First-principles data

* triclinic Sr₂Si₃GeO₁₀ (P1̄): DFT (PBEsol) average volume per atom 10.9 Å^3/atom
* tetragonal Fe₈Mo (I4/mmm), with the lattice vectors of MoCr₈: DFT (r2SCAN) (remark: doubtful) softest optical mode frequency at q = 0 (negative if unstable) 135.0 cm-1
* hexagonal CaBaOSe (P6₃mc): SevenNet-0 (machine-learned potential) (remark: without LO-TO splitting) top zone-centre optical mode 563 cm-1
* ZnHfN2 (I-42d), +1.6% biaxial strain in the (001) plane: DFT (PBEsol) low-frequency dielectric constant 12.1